Computed values

We ran r2SCAN+rVV10 on Nb10S18F3 [P3m1] and found that its bulk modulus K is 31 GPa. We ran r2SCAN on AlBe2Zn12Mg4CuTe20 [I-4] and found that its bulk modulus K is 48 GPa. When V3NbO10 [Pmn2_1] is calculated with r2SCAN, the bulk modulus K is 41 GPa. When Hf2ThN3 [P-3m1] is calculated with r2SCAN, the bulk modulus K is 228 GPa. When Hg8Mg2SeS9 [C2] is calculated with r2SCAN+rVV10, the bulk modulus K is 34 GPa. When SrK2O2 [P-3m1] is calculated with r2SCAN+rVV10, the bulk modulus K is 33 GPa. When Y4Si9 [P-6] is calculated with r2SCAN+rVV10, the bulk modulus K is 86 GPa. When AlLa3O [Pm-3m] is calculated with r2SCAN, the bulk modulus K is 71 GPa. We ran r2SCAN on Al3YC3 [Pnma] and found that its bulk modulus K is 167 GPa. When W2HfCsSi6N12 [P-62m] is calculated with r2SCAN, the bulk modulus K is 109 GPa. We ran r2SCAN on LaCuSb2 [P4/nmm] and found that its bulk modulus K is 70 GPa. When Fe4Ir3Al [P21/m] is calculated with r2SCAN, the bulk modulus K is 228 GPa. When IrMnB2 [Amm2] is calculated with r2SCAN, the bulk modulus K is 256 GPa. We ran r2SCAN on Zn2Pt2NiSr5 [Cmcm] and found that its bulk modulus K is 36 GPa. When Ta4HfIn4Ba7O24 [R3m] is calculated with r2SCAN, the bulk modulus K is 165 GPa. When BeLa2B7 [P4bm] is calculated with r2SCAN, the bulk modulus K is 151 GPa. We ran r2SCAN on Pt3Ir5Mo [R-3m] and found that its bulk modulus K is 327 GPa. We ran r2SCAN on VCsN2 [Fd-3m] and found that its bulk modulus K is 116 GPa. When VAl23Te14S22 [P1] is calculated with r2SCAN+rVV10, the bulk modulus K is 31 GPa. When W3ZrSr2Ba2O6N6 [Cc] is calculated with r2SCAN+rVV10, the bulk modulus K is 139 GPa. When NbTeBr [C2/m] is calculated with r2SCAN+D4, the bulk modulus K is 30 GPa. When ScTbBr3 [Pbam] is calculated with r2SCAN+rVV10, the bulk modulus K is 19 GPa. When TiPt3Ag2Se6 [P-3m1] is calculated with r2SCAN+rVV10, the bulk modulus K is 68 GPa. When PdNi5 [Cmmm] is calculated with r2SCAN, the bulk modulus K is 209 GPa.